Simulation summary

Cd₂HgZn₂S₅ (R3m) | DFT-r2SCAN | electron effective mass 0.14 m_e
SbAsO₅ (C2/c) | DFT (LDA) | electron effective mass 0.44 m_e
Ge₃Hf₃N₈ (C2) | LAK | electron effective mass 0.59 m_e
CaPbHfTiO₆ (Pm) | DFT-r2SCAN (remark: doubtful) | electron effective mass 1.11 m_e